Computed values

## Pb2GeSiO8 (P-4m2)
DFT (PBEsol) results
average electron effective mass: 0.22 m0

## SnSi2C3 (I-4m2), +1.2% biaxial strain in the (001) plane
DFT-LDA results
average electron effective mass: 0.28 m0

## V2ZnO6 (C2), biaxial ε∥ = +0.75%, (001) plane
DFT (PBEsol) results
remark: doubtful
average electron effective mass: 3.82 m0

## Mo2W2Te5SSe2 (Cm), biaxial ε∥ = +1.2%, (100) plane
r²SCAN+rVV10 results
average electron effective mass: 0.80 m0